Simulation summary

formula  symmetry  expt.  method  remark  E_form [eV atom⁻¹]
copper manganese telluride Cu4MnTe4  I-42m  -  AM05  doubtful: it includes the strain energy of another functional's geometry  0.0
half-Heusler PbPtHf  F-43m  -  RPA@r2SCAN  -  -0.7
TiZr2S2Se4  P3m1  -  LDA  doubtful: it includes the strain energy of another functional's geometry  -1.5
MnFeNi4Ga2 intermetallic  P4/mmm  -  r2SCAN  -  -0.3
titanium tin selenide TiSn2Se6  R-3  -  HSE06+D3(BJ)  doubtful: it includes the strain energy of another functional's geometry  -0.6
Al2In2BP5  Cm  -  HSE06  -  -0.3
MnAu5Ag2 intermetallic  I4/mmm  -  SevenNet-0 (machine-learned potential)  -  -0.1
calcium manganese oxide CaMn2O3  Immm  -  PBEsol  -  -1.8
calcium nickel antimonide CaNi2Sb2  C2/m  -  r2SCAN  -  -0.5
Ca2TlGaN2  P4mm  -  HSE06  doubtful: it includes the strain energy of another functional's geometry  -0.5
tungsten silicide WSi2  Pnma  WSi2 (C11 tetragonal, I4/mmm): formation enthalpy -22 kcal/mol  LAK  doubtful: it includes the strain energy of another functional's geometry  -0.2
ZrIr2Si  Cmcm  -  vdW-DF-cx  doubtful: it includes the strain energy of another functional's geometry  -1.0
SrCaCuO2F2  Cmcm  -  r2SCAN+rVV10  -  -3.0
manganese gold fluoride MnAuF6  R-3  -  PBEsol  -  -1.7
magnesium mercury zinc telluride Mg2HgZn2Te5  I-4m2  -  HSE06  doubtful: it includes the strain energy of another functional's geometry  -0.7
ZrSn4S7Se3  P3m1  -  LDA  doubtful: it includes the strain energy of another functional's geometry  -0.7
rhodium gallium carbide Rh3GaC  Pm-3m  -  MACE-MPA-0 (machine-learned potential)  -  -0.1
Nb2WCo5Ni4 intermetallic  Pmm2  -  PBEsol  -  -0.2
TiVSe3Te  Cm  -  rev-vdW-DF2  -  -0.8
Ag2InBi2  P21/m  -  PET-OMat-S (machine-learned potential)  -  0.1
yttrium scandium indium nitride YSc2InN  P4/mmm  -  PBEsol  -  -1.2
Cu2C2N2SeS  Pm  -  PET-MAD-S 1.6 (machine-learned potential)  -  0.2
Nb3Ru2Mo2  R-3m  -  HSE06  -  0.0
titanium nickel germanide TiNiGe4  F222  -  r2SCAN+rVV10  -  0.0